Simulation summary

MnCdTe2 (I-42d, No. 122), P = 1.5 GPa / PBE (remark: doubtful: it includes the strain energy of another functional's geometry) / enthalpy relative to the P3m1 phase: -12.41 meV per atom
Sn2HfTiO6 (Amm2), +2.4% uniaxial strain along [001], other dimensions held / PBEsol / electron effective mass m*: 1.01 m₀
AlCuNb2 (Pmmm, No. 47), (001)-plane biaxial strain: -1% / LAK / computed bandgap energy: 0.0 eV
Al4TeSeS2 (P3m1, No. 156), (0001)-plane biaxial strain: +0.5% / SevenNet-l3i5+D3(BJ) (machine-learned potential) / strain energy per atom: 0.375 meV per atom / direction-averaged in-plane stress σ_ip (positive for tension): 0.478 GPa
TaTi2Hf2N5 (Imm2, No. 44) / LDA / DOS near E_F (about ±0.2 eV): 0.414 states/eV per atom
Li2Ag (R3m) / PET-OMAD-S (machine-learned potential) / enthalpy of formation: -0.1 eV atom⁻¹
TaHfSrBaO6 (F-43m, No. 216) / PBEsol (remark: doubtful: it includes the strain energy of another functional's geometry) / enthalpy of formation: -3.1 eV atom⁻¹
InTlP2 (R3m, No. 160) / PBEsol / computed bandgap energy: 0.0 eV